[PET-OMat-S (machine-learned potential)] ordered Mo₀.₅W₀.₅Pt₂ (space group Pmmn): volume per atom = 15 Å3/atom
[BLYP] SnPb₂CdS₄ (space group P4/mmm): volume per atom = 27 Å3/atom
[PET-MAD-S 1.6 (machine-learned potential)] Pb₇Ga₂ (space group P3̄1m): volume per atom = 29 Å3/atom
[rVV10] Nb₃VSe₈ (space group Imm2): volume per atom = 23 Å3/atom
[MACE-MPA-0 (machine-learned potential)] Y₄CuAg₃Se₈ (space group P3m1): volume per atom = 26 Å3/atom
[BEEF-vdW] BaAgCuS₂ (space group Cmme): volume per atom = 23 Å3/atom
[DFT-PBEsol] La5PAs4 (space group Immm): volume per atom = 28 Å3/atom
[DFT-PBEsol] Sc5IrIn4 (space group P4/mmm): volume per atom = 21 Å3/atom
[DFT (r2SCAN)] ordered Hg₀.₅Zn₀.₅S (space group Pmc2₁): volume per atom = 23 Å3/atom
[hybrid DFT (HSE06)] Pd₄Ni₄Pt (space group I4/mmm): volume per atom = 14 Å3/atom
[rev-vdW-DF2] CaMgP₂Te₃Se₃ (space group P1): volume per atom = 28 Å3/atom
[r2SCAN+D3(BJ)] H₂HgNBr (space group Pmma): volume per atom = 16 Å3/atom
[DFT-PBEsol] Sc₂Ir₃Zn (space group P3̄m1): volume per atom = 15 Å3/atom
[DFT (LDA)] LiCdInTe2Se (space group P1): volume per atom = 30 Å3/atom
[hybrid DFT (HSE06)] B8C4SeS3 (space group C2): volume per atom = 9 Å3/atom
[EAM (force field)] Pd₂Au₈Ag (space group C2/m): volume per atom = 17 Å3/atom